Computed values

Formula	Case	Theory	Remark	Median energy of its other sites above the most stable [eV]
additional Cl atom in a-Ti42Si8N50	results from individual cells averaged	r2SCAN on a learned potential's geometries	a learned potential made the glass; too high, as those sites weren't relaxed in DFT	3.62